Calculated properties

PdFe2Te4 (C2/m) was studied in GGA-PBEsol, where its ⟨d⟩ from the Fe site to its 6 NNs equals 2.582 angstrom.